Computed values

At the PBEsol on HSE06 geometries level, Li on Ga's site next to Sc on Ga's site in wurtzite GaN (P63mc) (charge -1, spin 1/2, about C1 symmetry, nucleus: Ga with 4 N at 1.93 to 1.95 Å, 1.94 Å from the atom with the most spin, the higher in isotropic coupling's size of 2 such) (remark: the isotropic part lacks core polarization) shows an isotropic ⁶⁹Ga hyperfine coupling a of -71.9 MHz and an axial ⁶⁹Ga hyperfine coupling b (A∥ = a + 2b) of -1.49 MHz.